TiS₂, freestanding sheet, constrained to the HfS₂ lattice
functional: HSE06
computed energy band gap: 1.44 eV

Ti5Cu3Al2 (P3m1)
functional: LDA
electronic density of states near the Fermi level (within about 0.2 eV): 0.827 states/eV per atom

ordered W₀.₅Mo₀.₅AsBr (#156), +1% (0001) biaxial strain
functional: r2SCAN+D3(BJ)
orientationally averaged effective hole mass (harmonic average): 7.768 mₑ

ordered Sc₀.₅In₀.₂₅Ga₀.₂₅N (#6)
functional: HSE06
crystallographic density Dx: 4.930 g/cm3
mean nearest-neighbor separation: 2.035 Å